Computed values

Within HSE06 ΔSCF on r²SCAN+rVV10 geometries, a C atom (bonded to 2 H, C and Al; C-C 1.53 Å, C-Al 1.98 Å) of intact adsorbed AlEt3 on α-cristobalite SiO2(101) with 2.4 OSiMe3 and 2.4 OH per nm² (coverage 0.61 per nm²) (remark: not checked against measurements; one of several forms of this termination) is found to have a ΔEB(C 1s) with C bonded to 2 H, C and Al in gas-phase AlEt3 as zero of -1.49 eV.
A surface Mo atom (bonded to H and 10 Mo, and to 2 C of the adsorbate; 0.1 Å above the adsorbate-free surface's top heavy atom) beside intact adsorbed butanal on pristine molybdenum (110) substrate (coverage 0.89 × 10¹⁴ cm⁻²) was studied in RPBE ΔSCF on r²SCAN+rVV10 geometries (remark: its lab check passed, but had no case like this), where its Mo 3d5/2 core-level binding energy relative to EF (calibrated against one experimental peak) equals 227.81 eV and its ΔEB(Mo 3d5/2) relative to the substrate line equals -0.09 eV.
Within optB88-vdW//r²SCAN+rVV10, an inhibitor layer of hexamethyldisilazane (bound by SiMe3(NHSiMe3) → Si2C6H18N* + ½ H2) on clean (0001) surface of ruthenium (surface cell area 1.57 nm²) (remark: r2SCAN+rVV10 missed its lab check on layers' densities and losses) is found to have a saturation coverage θ_sat (filled until no sites remain or further molecules gain over 0.9 eV less than the first) of 2.5 molecules per nm².
Within HSE06-D3(BJ)//r²SCAN+rVV10 with a ωB97M-V cluster correction, the reaction Si2H6(g) → SiH3* + SiH3* (dissociative adsorption; SiH3 goes to the Ge atom and SiH3 to the Si atom) at the two atoms of one dimer (bare Ge and bare Si) on 2×1-reconstructed Ge(001), otherwise H-terminated (2.56 nm² supercell) (remark: not checked against measurements) is found to have a reactant adsorption energy (negative if bound) of -0.65 eV and a reaction energy ΔE, separated reactants → product of -2.50 eV.
A C atom (in C6H18HfN3; bonded to 3 H and N; one of 6 alike) of the adsorbed product of the step O-H* + Hf(NMe2)4 → O-Hf(NMe2)3* + HNMe2 on surface-hydroxylated m-HfO₂(001) (7.6 OH_br/nm²) (coverage 0.95 × 10¹⁴ cm⁻²) was studied in r²SCAN ΔSCF on r²SCAN+rVV10 geometries (remark: its lab check passed, but had no case like this; the product may have lower forms), where its C 1s core-electron binding energy (CEBE) from the adsorbate-free substrate's vacuum level on a scale anchored to one measured line equals 290.45 eV.
a freestanding ZrO₂ membrane with (110) faces and 8 cation layers, derived from the monoclinic P21/c polymorph (after adsorption of 3 HCl per 39 Å² on each of the two surfaces) was studied in r²SCAN+rVV10 (remark: not checked against measurements), where its ECN of cation layer 1 from each surface, averaged over the two sides equals 6.5, its ECN of cation layer 2 from each surface, averaged over the two sides equals 6.7, its ECN of cation layer 3 from each surface, averaged over the two sides equals 6.7 and its ECN of cation layer 4 from each surface, averaged over the two sides equals 6.7.
Within rev-vdW-DF2//r²SCAN+rVV10, H/NiAl(110) with 4.3 H atoms nm⁻² adsorbed on the originally clean surface (0.92 nm² supercell) (remark: r2SCAN+rVV10 missed its lab check on level shifts) is found to have a vacuum level relative to the Fermi level of 4.69 eV and a work function change upon surface modification of -0.20 eV.
The etch step (*Ge)(*Si)(*SiH)SiF + HF(g) → (*Ge)(*SiH)SiF2 + *SiH (HF breaking the Si-Si back bond; Ge in place of one of the site's Si neighbours) on Si(100)-(2×1):H with one H on each dimer atom (1.18 nm² supercell) was studied in r²SCAN+rVV10 (remark: this method missed its lab check on barriers), where its activation energy Ea, referenced to the adsorbed state equals 1.56 eV, its ETS relative to the separated reactants equals 1.18 eV and its activation energy of the reverse reaction equals 2.08 eV.